Simulation summary

At the DFT (r2SCAN) level, an In atom (bonded to 6 O; 3.37 Å from the defect) at interstitial H (charge -1; as H on metal; nearest metals Ga at 1.6 Å, In at 2.1 Å, In at 2.7 Å, Zn at 3.3 Å and In at 3.4 Å) in amorphous InGaZnO4 (remark: not checked against measurements; a learned potential made the glass; usually not the lowest form at this charge; without the cell's charged background, about 0.2 eV higher per unit of positive charge; with the core hole its sign may differ) shows an initial-state In 1s binding-energy shift (relative to its element's mean in the defect-free film) of -0.35 eV and an initial-state In 1s binding-energy shift (relative to the same atom without the defect) of 0.04 eV.
According to DFT (r2SCAN), an In atom (bonded to 6 O; 3.72 Å from the defect) at an O vacancy holding one H (charge -1; as H on metal; the missing O was bonded to 4 In; nearest metals In at 1.7 Å, In at 2.2 Å, In at 2.3 Å, In at 2.6 Å and In at 3.7 Å) in amorphous In-Ga-Zn oxide (In:Ga:Zn = 5:1:6) (remark: not checked against measurements; a learned potential made the glass; it may ionize in a larger cell; metals trap two of the electrons, and in HSE06 such forms are almost never as stable as charge +1; without the cell's charged background, about 0.2 eV higher per unit of positive charge; with the core hole its sign may differ) has an initial-state In 1s binding-energy shift (relative to its element's mean in the defect-free film) of -0.42 eV and an initial-state In 1s binding-energy shift (relative to the same atom without the defect) of -0.10 eV.
According to DFT (r2SCAN), an In atom (bonded to 6 O; 2.61 Å from the defect) at interstitial H (charge +1; as a hydroxyl; nearest metals In at 2.6 Å, In at 2.6 Å, In at 2.7 Å, In at 3.1 Å and In at 3.3 Å) in amorphous In-Ga-Zn oxide (In:Ga:Zn = 3:1:2) (remark: not checked against measurements; a learned potential made the glass; without the cell's charged background, about 0.2 eV higher per unit of positive charge; with the core hole its sign may differ) has an initial-state In 1s binding-energy shift (relative to its element's mean in the defect-free film) of -0.11 eV and an initial-state In 1s binding-energy shift (relative to the same atom without the defect) of 0.29 eV.
At the DFT (r2SCAN) level, an In atom (bonded to 5 O; to 6 O without the defect; 2.69 Å from the defect) at an O vacancy (charge 0; the missing O was bonded to 1 In, 1 Ga and 2 Zn; nearest metals Ga at 1.5 Å, Zn at 1.5 Å, Zn at 2.3 Å, In at 2.7 Å and Ga at 3.4 Å) in amorphous In-Ga-Zn oxide (In:Ga:Zn = 1:3:2) (remark: not checked against measurements; a learned potential made the glass; with the core hole its sign may differ) shows an initial-state In 1s binding-energy shift (relative to its element's mean in the defect-free film) of 0.20 eV and an initial-state In 1s binding-energy shift (relative to the same atom without the defect) of 0.06 eV.
At the DFT (r2SCAN) level, an In atom (with a share of the trapped electrons; neighbours O at 2.09, 2.21, 2.27 and 2.51 Å; nearest metal In at 2.77 Å; 4.6 Å from the defect) at interstitial H (charge -1; as a hydroxyl; nearest metals Ga at 2.4 Å, Ga at 2.7 Å, In at 2.7 Å, Ga at 2.9 Å and Ga at 3.6 Å) in amorphous In-Ga oxide (In:Ga = 1:5) (remark: not checked against measurements; a learned potential made the glass; metals trap two of the electrons, and in HSE06 such forms are almost never as stable as charge +1; includes a lasting rearrangement of the glass; without the cell's charged background, about 0.2 eV higher per unit of positive charge; with the core hole its sign may differ) shows an initial-state In 1s binding-energy shift (relative to its element's mean in the defect-free film) of 0.16 eV and an initial-state In 1s binding-energy shift (relative to the same atom without the defect) of 0.10 eV.
According to DFT (r2SCAN), an In atom (with a share of the trapped electrons; neighbours O at 2.13, 2.24 and 2.28 Å; nearest metal In at 2.94 Å; 1.91 Å from the defect) at an O vacancy (charge 0; the missing O was bonded to 4 In; nearest metals In at 1.9 Å, In at 2.1 Å, In at 2.2 Å, Ga at 3.3 Å and In at 3.6 Å) in amorphous InGaO_x (In/Ga = 1/2) (remark: not checked against measurements; a learned potential made the glass; with the core hole its sign may differ) has an initial-state In 1s binding-energy shift (relative to its element's mean in the defect-free film) of 0.62 eV and an initial-state In 1s binding-energy shift (relative to the same atom without the defect) of 0.27 eV.
At the DFT (r2SCAN) level, an In atom (with a share of the trapped electrons; neighbours O at 2.07, 2.11 and 2.16 Å; nearest metal In at 2.69 Å; 4.13 Å from the defect) at interstitial H (charge -1; as a hydroxyl; nearest metals In at 2.4 Å, In at 2.4 Å, In at 2.5 Å, In at 2.9 Å and Ga at 3.0 Å) in amorphous indium gallium zinc oxide with an atomic ratio of In:Ga:Zn = 4:1:1 (remark: not checked against measurements; a learned potential made the glass; metals trap two of the electrons, and in HSE06 such forms are almost never as stable as charge +1; includes a lasting rearrangement of the glass; without the cell's charged background, about 0.2 eV higher per unit of positive charge; with the core hole its sign may differ) shows an initial-state In 1s binding-energy shift (relative to its element's mean in the defect-free film) of 0.45 eV and an initial-state In 1s binding-energy shift (relative to the same atom without the defect) of 0.49 eV.
At the DFT (r2SCAN) level, an In atom (bonded to 5 O; to 6 O without the defect; 2.61 Å from the defect) at an O vacancy holding one H (charge +1; as H on metal; the missing O was bonded to 2 In and 2 Zn; nearest metals Zn at 1.8 Å, Zn at 2.3 Å, In at 2.5 Å, In at 2.6 Å and Zn at 2.8 Å) in amorphous In-Zn oxide (In:Zn = 1:3) (remark: not checked against measurements; a learned potential made the glass; without the cell's charged background, about 0.2 eV higher per unit of positive charge; with the core hole its sign may differ) shows an initial-state In 1s binding-energy shift (relative to its element's mean in the defect-free film) of -0.22 eV and an initial-state In 1s binding-energy shift (relative to the same atom without the defect) of 0.17 eV.
At the DFT (r2SCAN) level, an In atom (bonded to 6 O; 3.05 Å from the defect) at interstitial H (charge +1; as a hydroxyl; nearest metals Ga at 2.3 Å, In at 2.6 Å, In at 2.8 Å, In at 3.0 Å and In at 3.0 Å) in amorphous InGaO_x (In/Ga = 3/1) (remark: not checked against measurements; a learned potential made the glass; without the cell's charged background, about 0.2 eV higher per unit of positive charge; with the core hole its sign may differ) shows an initial-state In 1s binding-energy shift (relative to its element's mean in the defect-free film) of 0.26 eV and an initial-state In 1s binding-energy shift (relative to the same atom without the defect) of 0.12 eV.
According to DFT (r2SCAN), an In atom (bonded to 6 O; to 5 O without the defect; 2.86 Å from the defect) at interstitial H (charge -1; as a hydroxyl; nearest metals Ga at 2.7 Å, In at 2.7 Å, In at 2.8 Å, In at 2.9 Å and In at 3.1 Å) in amorphous indium gallium zinc oxide with an atomic ratio of In:Ga:Zn = 2:2:1 (remark: not checked against measurements; a learned potential made the glass; metals trap two of the electrons, and in HSE06 such forms are almost never as stable as charge +1; without the cell's charged background, about 0.2 eV higher per unit of positive charge; with the core hole its sign may differ) has an initial-state In 1s binding-energy shift (relative to its element's mean in the defect-free film) of 0.02 eV and an initial-state In 1s binding-energy shift (relative to the same atom without the defect) of 0.06 eV.
According to DFT (r2SCAN), an In atom (bonded to 6 O; 3.98 Å from the defect) at an O vacancy holding two H (charge 0; as two H on metals; the missing O was bonded to 2 In and 2 Zn; nearest metals Zn at 1.9 Å, In at 2.1 Å, In at 2.2 Å, Zn at 3.0 Å and Zn at 3.3 Å) in amorphous In-Zn oxide (In:Zn = 1:2) (remark: not checked against measurements; a learned potential made the glass; with the core hole its sign may differ) has an initial-state In 1s binding-energy shift (relative to its element's mean in the defect-free film) of 0.14 eV and an initial-state In 1s binding-energy shift (relative to the same atom without the defect) of 0.03 eV.
At the DFT (r2SCAN) level, an In atom (bonded to 5 O; 3.20 Å from the defect) at interstitial H (charge -1; as a hydroxyl; nearest metals In at 2.9 Å, In at 2.9 Å, In at 2.9 Å, In at 3.0 Å and In at 3.0 Å) in amorphous In2O3 (remark: not checked against measurements; a learned potential made the glass; it may ionize in a larger cell; metals trap two of the electrons, and in HSE06 such forms are almost never as stable as charge +1; includes a lasting rearrangement of the glass; without the cell's charged background, about 0.2 eV higher per unit of positive charge; with the core hole its sign may differ) shows an initial-state In 1s binding-energy shift (relative to its element's mean in the defect-free film) of -0.06 eV and an initial-state In 1s binding-energy shift (relative to the same atom without the defect) of 0.04 eV.
According to DFT (r2SCAN), an In atom (neighbours O at 2.14, 2.14, 2.24, 2.27, 2.32 and 2.56 Å; nearest metal Ga at 3.10 Å; 1.98 Å from the defect) at an O vacancy (charge +2; the missing O was bonded to 1 In and 2 Ga; nearest metals In at 2.0 Å, Ga at 2.6 Å, Ga at 2.7 Å, Zn at 3.1 Å and Zn at 3.3 Å) in amorphous indium gallium zinc oxide with an atomic ratio of In:Ga:Zn = 2:1:1 (remark: not checked against measurements; a learned potential made the glass; without the cell's charged background, about 0.2 eV higher per unit of positive charge; with the core hole its sign may differ) has an initial-state In 1s binding-energy shift (relative to its element's mean in the defect-free film) of 0.91 eV and an initial-state In 1s binding-energy shift (relative to the same atom without the defect) of 0.62 eV.
According to DFT (r2SCAN), an In atom (with a share of the trapped electrons; neighbours O at 2.18, 2.25, 2.32 and 2.45 Å; nearest metal Zn at 2.91 Å; 2.85 Å from the defect) at an O vacancy holding one H (charge -1; as H on metal; the missing O was bonded to 1 In, 1 Ga and 2 Zn; nearest metals Ga at 1.9 Å, Zn at 2.0 Å, Zn at 2.3 Å, In at 2.9 Å and Zn at 3.5 Å) in amorphous indium gallium zinc oxide with an atomic ratio of In:Ga:Zn = 1:3:6 (remark: not checked against measurements; a learned potential made the glass; it may ionize in a larger cell; metals trap two of the electrons, and in HSE06 such forms are almost never as stable as charge +1; without the cell's charged background, about 0.2 eV higher per unit of positive charge; with the core hole its sign may differ) has an initial-state In 1s binding-energy shift (relative to its element's mean in the defect-free film) of 0.04 eV and an initial-state In 1s binding-energy shift (relative to the same atom without the defect) of -0.24 eV.
According to DFT (r2SCAN), an In atom (bonded to 5 O; 3.06 Å from the defect) at an O vacancy (charge 0; the missing O was bonded to 3 In and 1 Zn; nearest metals In at 1.8 Å, Zn at 1.8 Å, In at 2.5 Å, In at 3.1 Å and Zn at 3.6 Å) in amorphous indium gallium zinc oxide with an atomic ratio of In:Ga:Zn = 4:2:3 (remark: not checked against measurements; a learned potential made the glass; with the core hole its sign may differ) has an initial-state In 1s binding-energy shift (relative to its element's mean in the defect-free film) of 0.25 eV and an initial-state In 1s binding-energy shift (relative to the same atom without the defect) of 0.06 eV.
At the DFT (r2SCAN) level, an In atom (bonded to 5 O; 2.67 Å from the defect) at an O vacancy holding two H (charge +2; as one H on metal and a hydroxyl; the missing O was bonded to 1 In and 2 Zn; nearest metals Zn at 1.9 Å, In at 2.2 Å, Zn at 2.4 Å, In at 3.1 Å and Zn at 3.6 Å) in amorphous indium gallium zinc oxide with an atomic ratio of In:Ga:Zn = 2:1:3 (remark: not checked against measurements; a learned potential made the glass; without the cell's charged background, about 0.2 eV higher per unit of positive charge; with the core hole its sign may differ) shows an initial-state In 1s binding-energy shift (relative to its element's mean in the defect-free film) of 0.57 eV and an initial-state In 1s binding-energy shift (relative to the same atom without the defect) of 0.36 eV.
According to DFT (r2SCAN), an In atom (with a share of the trapped electrons; neighbours O at 2.08, 2.17, 2.19 and 2.20 Å; nearest metal In at 2.92 Å; 2.45 Å from the defect) at an O vacancy holding one H (charge -1; as H on metal; the missing O was bonded to 4 In; nearest metals In at 2.2 Å, In at 2.4 Å, In at 2.5 Å, In at 2.6 Å and In at 2.6 Å) in amorphous indium gallium zinc oxide with an atomic ratio of In:Ga:Zn = 10:1:1 (remark: not checked against measurements; a learned potential made the glass; it may ionize in a larger cell; metals trap two of the electrons, and in HSE06 such forms are almost never as stable as charge +1; without the cell's charged background, about 0.2 eV higher per unit of positive charge; with the core hole its sign may differ) has an initial-state In 1s binding-energy shift (relative to its element's mean in the defect-free film) of 0.28 eV and an initial-state In 1s binding-energy shift (relative to the same atom without the defect) of -0.08 eV.
According to DFT (r2SCAN), an In atom (bonded to 5 O; to 6 O without the defect; 2.68 Å from the defect) at an O vacancy (charge 0; the missing O was bonded to 2 In and 2 Zn; nearest metals Zn at 1.7 Å, Zn at 1.8 Å, In at 2.4 Å, In at 2.7 Å and Zn at 2.7 Å) in amorphous In-Ga-Zn oxide (In:Ga:Zn = 5:1:3) (remark: not checked against measurements; a learned potential made the glass; with the core hole its sign may differ) has an initial-state In 1s binding-energy shift (relative to its element's mean in the defect-free film) of 0.24 eV and an initial-state In 1s binding-energy shift (relative to the same atom without the defect) of 0.19 eV.
At the DFT (r2SCAN) level, an In atom (bonded to 4 O; to 5 O without the defect; 3.23 Å from the defect) at interstitial H (charge +1; as a hydroxyl; nearest metals Zn at 2.3 Å, Ga at 2.4 Å, Ga at 2.7 Å, Zn at 2.9 Å and Zn at 3.1 Å) in amorphous In-Ga-Zn oxide (In:Ga:Zn = 1:1:2) (remark: not checked against measurements; a learned potential made the glass; includes a lasting rearrangement of the glass; without the cell's charged background, about 0.2 eV higher per unit of positive charge; with the core hole its sign may differ) shows an initial-state In 1s binding-energy shift (relative to its element's mean in the defect-free film) of 0.47 eV and an initial-state In 1s binding-energy shift (relative to the same atom without the defect) of 0.31 eV.
According to DFT (r2SCAN), an In atom (neighbours O at 2.08, 2.14, 2.26, 2.33 and 2.41 Å; H at 1.78 Å; nearest metal Ga at 2.92 Å; 1.78 Å from the defect) at interstitial H (charge -1; as H on metal; nearest metals In at 1.8 Å, Ga at 2.1 Å, In at 2.3 Å, Ga at 3.3 Å and In at 3.4 Å) in amorphous InGaO_x (In/Ga = 1/1) (remark: not checked against measurements; a learned potential made the glass; usually not the lowest form at this charge; without the cell's charged background, about 0.2 eV higher per unit of positive charge; with the core hole its sign may differ) has an initial-state In 1s binding-energy shift (relative to its element's mean in the defect-free film) of -0.24 eV and an initial-state In 1s binding-energy shift (relative to the same atom without the defect) of -0.63 eV.
At the DFT (r2SCAN) level, an In atom (bonded to 5 O; 3.65 Å from the defect) at an O vacancy holding one H (charge +1; as H on metal; the missing O was bonded to 4 In; nearest metals In at 2.0 Å, In at 2.2 Å, In at 2.8 Å, In at 3.0 Å and In at 3.6 Å) in amorphous InZnO_x (In/Zn = 5/1) (remark: not checked against measurements; a learned potential made the glass; without the cell's charged background, about 0.2 eV higher per unit of positive charge; with the core hole its sign may differ) shows an initial-state In 1s binding-energy shift (relative to its element's mean in the defect-free film) of 0.30 eV and an initial-state In 1s binding-energy shift (relative to the same atom without the defect) of -0.07 eV.
According to DFT (r2SCAN), an In atom (bonded to 6 O; 3.82 Å from the defect) at an O vacancy holding two H (charge 0; as two H on metals; the missing O was bonded to 4 In; nearest metals In at 2.1 Å, In at 2.2 Å, In at 2.2 Å, In at 2.3 Å and Zn at 3.5 Å) in amorphous InZnO_x (In/Zn = 1/1) (remark: not checked against measurements; a learned potential made the glass; with the core hole its sign may differ) has an initial-state In 1s binding-energy shift (relative to its element's mean in the defect-free film) of -0.49 eV and an initial-state In 1s binding-energy shift (relative to the same atom without the defect) of -0.01 eV.